1. CoAl6Si2 [P-62m], Ge substituting for Si, 8.33% Ge: vdW-DF-C09 density of states within about 0.4 eV of the Fermi level 0.262 states/eV per atom
2. ZnPt7Ca2P3 [I-4m2, #119], neutral vacancy on the Pt sublattice (site 1 of 4), 26 atoms per supercell: r2SCAN+SOC density of states within about 0.4 eV of the Fermi level 0.339 states/eV per atom